DFT results

ScMnRh2 in P4/mmm, No. 123; r2SCAN; bulk modulus: 159 GPa